DFT results

HSE06+SOC gives cubic SrSi$_2$ an intrinsic electrical conductivity divided by the relaxation time at 300 K of 2.2 ×10¹⁸ per Ω m s, an intrinsic electrical conductivity divided by the relaxation time at 600 K of 8.4 ×10¹⁸ per Ω m s and an intrinsic electrical conductivity divided by the relaxation time at 900 K of 15 ×10¹⁸ per Ω m s.